* trigonal Sr₂GeN₂F₂ in P-3m1: DFT-PBEsol isotropic shear modulus μ (Hill approximation) 12.65 GPa, Hill-averaged Young's modulus 35.52 GPa, c11 86.81 GPa, c12 37.74 GPa, c13 47.28 GPa
* D022-Mn3Ga in I4/mmm, +2% uniaxial strain along [001], other dimensions held: WC magnetic moment per atom 0.46 μ_B/atom [experimental value: unstrained Mn3Ga (D022, I4/mmm): saturation moment per atom = 0.26 μB]
* triclinic Cs₂Au₂HfSe₃S in P1: DFT-PBEsol (remark: doubtful) orientationally averaged effective hole mass (harmonic average) 0.696 m_e
* cubic IrAg₇ in Fm-3m, +3% biaxial strain in the (001) plane, other dimensions held: WC electronic density of states near the Fermi level (within about 0.2 eV) 0.416 states/eV per atom
* TaNiCo in P63/mmc: MACE-MPA-0 (machine-learned potential) bulk modulus 255 GPa
* orthorhombic Cs₂PtSSe in Imm2: GW (G₀W₀@r²SCAN) calculated E_gap 2.49 eV
* tetragonal Mn₄Pd₃Pt in P4/mmm: DFT-PBEsol (remark: not the ground state) electronic density of states near the Fermi level (within about 0.2 eV) 0.450 states/eV per atom, maximum spin magnetic moment on a single atom 3.955 μ_B
* cubic TiAuGa in F-43m: DFT-PBEsol average volume per atom 18.2 Å³/atom